Calculated properties

Calculations on Br2NbSe2 (C2/m) with r2SCAN+D3(BJ) yield a ΔHf of -1.01 eV per atom.

With r2SCAN+SOC, we obtain for GePd5Sn (P4/mmm) an electronic DOS in a window of about ±0.4 eV centered on the Fermi energy of 0.208 states/eV per atom.

Calculations on perovskite H3LiNi with PBEsol+SOC yield an electronic DOS in a window of about ±0.4 eV centered on the Fermi energy of 0.154 states/eV per atom.

Calculations on sodium incorporated on the barium sublattice in Ba2Nb5O9 (P4/mmm) (site fraction 1/4) with GGA-PBEsol yield an energy of substitution of 2.15 eV.

With r2SCAN+D3(BJ)-ATM, we obtain for Cl substituting for O (site 2 of 3) in Ba2Ir3O8 (C2/m) (1 in 16) an energy of substitution of 1.00 eV.

With r²SCAN, we obtain for gallium incorporated on the zinc sublattice in AgPd2Zn (P4/mmm) (25% Ga-doped) an electronic DOS in a window of about ±0.4 eV centered on the Fermi energy of 0.250 states/eV per atom.

Calculations on AuIn (P63/mmc) with r2SCAN+SOC yield a volume of 22.1 Å^3/atom.

Calculations on the (110) surface of NbIrCuAl (F-43m) (6.5 Å film) with N12-SX (remark: doubtful) yield a work function of 4.41 eV.

With HISS, we obtain for Co5Cu (P-6m2) (remark: doubtful: the run may have ended in a false, metastable or unconverged electronic or spin state) an electronic DOS in a window of about ±0.2 eV centered on the Fermi energy of 0.390 states/eV per atom, a spin polarisation near the Fermi level of -49.58 % and a largest atomic spin magnetic moment of 2.101 μB.

Calculations on the CuOPTh(100) surface (P4/nmm) (film thickness 7.7 Å) with HSEsol (remark: doubtful: it includes the strain energy of another functional's geometry) yield a γ_surf of 1.60 J/m².

Calculations on a neutral vacancy on the selenium sublattice (site 1 of 3) in S5Se3VW3 (Pm) (24-atom cell, μi = μi(pure element)) with HSE06 (remark: doubtful: it includes the strain energy of another functional's geometry) yield a formation energy of 3.09 eV.

With MS-B86bl, we obtain for Ir substituting for Ge in Ge2N2O (Cm) (1 in 12) (remark: doubtful: it includes the strain energy of another functional's geometry) an energy of substitution of 5.41 eV.

With HSE06, we obtain for a (11-20) film of Pt2NiAg (about 8 Å thick, with Au for the outermost Ag) a total magnetic moment per atom of 0.48 Bohr magnetons per atom.

Calculations on the Ca2O6PbSn(010) surface (P21/c) (film thickness 5.8 Å) with HSE06 yield a calculated direct gap Eg,dir of 2.816 eV.

With BEEF-vdW, we obtain for Ag4In8La (C2/m) an electronic DOS in a window of about ±0.4 eV centered on the Fermi energy of 0.384 states/eV per atom.

With HSE06+D3(BJ), we obtain for arsenic incorporated on the selenium sublattice (site 2 of 3) in a sheet of I2PdSe6 (site fraction 1/24) an E_vac − E_VBM of 6.20 eV.